Calculated properties

Task: estimate the r2SCAN+rVV10 result for VSSe [P3m1].
Answer: spin polarisation in the vicinity of the Fermi level 24.36 %

Q: What does optB88-vdW give for ZrF [R-3m] (remark: doubtful)?
A: The average DOS within approximately ±0.2 eV of the Fermi level is 0.200 states/eV per atom.

Task: estimate the PBEsol result for CrNi4 [I4/m] (in the NbNi4 lattice).
Answer: average DOS within approximately ±0.2 eV of the Fermi level 1.403 states/eV per atom and spin polarisation in the vicinity of the Fermi level 3.72 %

Q: What does PBE+D3(BJ) give for ordered NbSe1.5Te0.5 [P3m1] (P3m1 atomic arrangement with 20% mixed pairs)?
A: The average DOS within approximately ±0.4 eV of the Fermi level is 0.734 states/eV per atom.